compound, system, theory, remark, ¹¹⁵In NQCC (C_Q) [MHz]
amorphous phase of InGaZnO₄ (3 K/ps quench), "In atom (bonded to 6 O at 2.12 to 2.28 Å), pristine structure from quench run 2", HSE06 on r2SCAN geometries, "such values missed their lab check, which had only other elements; a learned potential made the glass; the sign means little, as η is near 1", 146